Task: estimate the PBEsol+DMFT result for SrMn₂N₃ [Cmcm, no. 63].
Answer: largest paramagnetic-state d-shell local moment at long times 0.488 μ_B, max. instantaneous d moment 1.985 μ_B and quasiparticle mass enhancement 1/Z 1.554

Task: estimate the PBEsol+DMFT result for LiLa₂RuO₆ [C2/m, no. 12].
Answer: largest paramagnetic-state d-shell local moment at long times 2.298 μ_B and max. instantaneous d moment 2.623 μ_B

Q: What does PBEsol+DMFT give for BaRuO₃ [P6₃mc, no. 186] (under biaxial strain of +1.5% in the (101̄0) plane)?
A: The largest paramagnetic-state d-shell local moment at long times is 0.758 μ_B, the max. instantaneous d moment is 1.675 μ_B and the quasiparticle mass enhancement 1/Z is 1.879.

Task: estimate the PBEsol+DMFT result for MnGaGe [P4/nmm].
Answer: largest paramagnetic-state d-shell local moment at long times 1.839 μ_B and max. instantaneous d moment 2.529 μ_B

Q: What does PBEsol+DMFT give for FeZnGe₂O₆ [R3, no. 146]?
A: The largest paramagnetic-state d-shell local moment at long times is 3.860 μ_B and the max. instantaneous d moment is 3.879 μ_B.

Q: What does PBEsol+DMFT give for Li₂MnSiSe₄ [I4̄2m, no. 121] (under biaxial strain of +2.25% in the (001) plane)?
A: The largest paramagnetic-state d-shell local moment at long times is 4.843 μ_B and the max. instantaneous d moment is 4.859 μ_B.

Q: What does PBEsol+DMFT give for Ni₈N [Fm3̄m, no. 225] (uniaxial [001] strain of +1.5%, laterally clamped)?
A: The largest paramagnetic-state d-shell local moment at long times is 0.586 μ_B, the max. instantaneous d moment is 1.062 μ_B and the quasiparticle mass enhancement 1/Z is 2.452.

Task: estimate the PBEsol+DMFT result for IrCo5 [P-62m].
Answer: largest paramagnetic-state d-shell local moment at long times 0.720 μ_B, max. instantaneous d moment 1.627 μ_B and quasiparticle mass enhancement 1/Z 1.962

Task: estimate the PBEsol+DMFT result for CoAg₂AuIn₂ [P4̄m2, no. 115] (fixed CoPd₂AuIn₂ cell).
Answer: largest paramagnetic-state d-shell local moment at long times 0.579 μ_B, max. instantaneous d moment 1.515 μ_B and quasiparticle mass enhancement 1/Z 1.643

Q: What does PBEsol+DMFT give for ScRhPb [Pnma, no. 62]?
A: The largest paramagnetic-state d-shell local moment at long times is 0.049 μ_B, the max. instantaneous d moment is 1.177 μ_B and the quasiparticle mass enhancement 1/Z is 1.044.

Q: What does PBEsol+DMFT give for Ti₄AlC₂O [P6̄m2, no. 187] (fixed Ti₄GaC₂O cell)?
A: The largest paramagnetic-state d-shell local moment at long times is 0.062 μ_B, the max. instantaneous d moment is 1.562 μ_B and the quasiparticle mass enhancement 1/Z is 1.142.

Q: What does PBEsol+DMFT give for ZrTiPd₂Si₂ [P4̄m2, no. 115] (ordered, space group P4̄m2, 100% unlike pairs)?
A: The largest paramagnetic-state d-shell local moment at long times is 0.029 μ_B and the max. instantaneous d moment is 1.600 μ_B.